Computed values

Task: estimate the PBEsol result for Sr2IrCd2 in C2/m.
Answer: enthalpy of formation -0.22 eV/atom

Q: What does GW (G0W0@r²SCAN) give for PbBr₂ in Pnma (on the lattice of PbCl2)?
A: The theoretical direct band gap is 4.169 eV.

Task: estimate the r2SCAN result for LaPdSb in P63/mmc.
Answer: near-Fermi-level density of states (DOS, window half-width ≈ 0.4 eV) 0.386 states/eV per atom

Task: estimate the r²SCAN+D3(BJ) result for skippenite (Bi2Se2Te) in R-3m.
Answer: density 7.577 g/cc, mean nearest-neighbour distance 2.941 Å, lattice parameter along the a axis 4.235 Å, c-axis lattice parameter 29.77 Å and smallest separation between any bismuth atom and another atom 2.868 Å
Experiment gives Bi2Se2Te (R-3m) a density of 7.94 g/cm³ (skippenite, calculated from X-ray cell) and a = 4.183, c = 29.12 Å (skippenite).

Task: estimate the optB86b-vdW result for HfTiNi2Si2 in Amm2 (+1.5% biaxial strain in the (001) plane).
Answer: theoretical E_g 0.00 eV

Task: estimate the evGW@r²SCAN result for Hg₃ZnSTe₃ in R3m (+3.6% shear strain between [11-20] and [0001]).
Answer: theoretical E_g 0.39 eV

Task: estimate the PBEsol result for LaSi₃ in Pm3̄m.
Answer: incompressibility 85 GPa

Q: What does r2SCAN give for InGa3AsSb3 in Amm2?
A: The lattice parameter along the a axis is 4.336 Å, the unit cell dimension b is 8.656 Å, the c-axis lattice parameter is 12.26 Å, the density is 5.516 g/cc and the mean nearest-neighbour distance is 2.582 Å.

Task: estimate the EAM (force field) result for PtNi4Al5 in P4/m (-2% biaxial strain in the (001) plane) (remark: doubtful: it relaxed to a cell whose proportions differ from the given one's by over 8%).
Answer: volume 13.5 Å^3/atom

Q: What does r2SCAN give for PbMgSSe in R3̄m?
A: The density is 6.081 g/cc, the mean nearest-neighbour distance is 2.813 Å, the lattice parameter along the a axis is 4.005 Å, the c-axis lattice parameter is 40.41 Å and the average Mg-site bond length (6 nearest neighbors) is 2.736 Å.

Q: What does SevenNet-l3i5 (machine-learned potential) give for Ni₂CuAl₅ in P2?
A: The Voigt–Reuss–Hill shear modulus is 41.44 GPa, the Young's modulus (Voigt–Reuss–Hill average) is 112.9 GPa, the Voigt-Reuss-Hill Poisson ratio ν_VRH is 0.362, the longitudinal acoustic velocity (polycrystalline average) is 6.248 km s⁻¹, the polycrystalline shear wave velocity is 2.909 km s⁻¹ and the Θ_D (elastic) is 410.8 K.

Task: estimate the LDA result for Al3NbO7 in Pnma.
Answer: theoretical direct band gap 2.642 eV

Task: estimate the GW (G0W0@HSE06) result for ordered W₀.₇₅Mo₀.₂₅O₃ in I4mm.
Answer: theoretical E_g 1.44 eV

Q: What does HSE06 give for GaBiTa₂O₈ in Cm?
A: The enthalpy of formation is -2.38 eV/atom.

Q: What does PBEsol give for K2BaMnV2O8 in P-3m1 (+2% biaxial strain in the (11-20) plane)?
A: The largest atomic spin magnetic moment is 3.970 Bohr magnetons, the energy relative to the unstrained structure is 4.185 meV/atom and the ⟨σ_∥⟩ (tension positive) is 2.495 GPa.

Task: estimate the LDA result for C₄H₇N₃S₂ in P2₁/c (remark: doubtful: it includes the strain energy of another functional's geometry).
Answer: enthalpy of formation -0.13 eV/atom